crystal & space group & case & functional & remark & ionization potential [eV] \\
\hline
La$_2$ZnPtO$_6$ & R$\bar{3}$ & (11$\bar{2}$0) surface plane, thickness t = 5.7 Å & WC & - & 5.24 \\
RbCl$_2$ & I4/mmm & (100) surface plane, thickness t = 6.7 Å & DFT-PBEsol & - & 4.95 \\
PbCO$_2$Cl & C2/m & (110) surface plane, thickness t = 12.4 Å & DFT (LDA) & - & 6.85 \\
Cs$_2$NbSeCl$_5$ & I4mm & (100) surface plane, thickness t = 7.3 Å & GAM & - & 6.30 \\
zinc metagermanate ilmenite & - & (10$\bar{1}$1) surface plane, thickness t = 12.4 Å & DFT-r2SCAN & - & 7.35 \\
Sr$_2$HgAsSb & Cmc2$_1$ & (110) surface plane, thickness t = 8.8 Å & DFT-PBEsol & - & 2.94 \\
Hf2ZrSe4Te2 & Cm & sheet, 1 layer & TASK & - & 5.16 \\
Ti8Zn & I4/mmm & (001) surface, 3.9 Å film & DFT-r2SCAN & - & 3.66 \\
Nb$_3$AsP$_2$ & Fdd2 & (100) surface plane, thickness t = 3.6 Å & DFT-HSE06 & doubtful & 4.70 \\
CdHgS$_2$ & Pmc2$_1$ & (010) surface plane, thickness t = 14.3 Å & WC & - & 5.80 \\
LaSeCl & Pnma & (100) surface plane, thickness t = 11.3 Å & DFT (LDA) & - & 5.95 \\
Ga$_2$NP & Pmc2$_1$ & (110) surface plane, thickness t = 12.1 Å & DFT-r2SCAN & - & 5.49 \\
Ba$_2$Ta$_2$O$_7$ & C2/m & (110) surface plane, thickness t = 12.4 Å & DFT-HSE06 & - & 7.08 \\
RhAsTe & P2$_1$/c & (010) surface plane, thickness t = 6.2 Å & DFT-r2SCAN & - & 4.79 \\
ScSeS & P$\bar{1}$ & (100) surface plane, thickness t = 11.2 Å & AM05 & - & 4.37 \\
Cd$_2$HgSSe$_2$ & Cmc2$_1$ & (100) surface plane, thickness t = 12.8 Å & DFT-HSE06 & - & 6.19 \\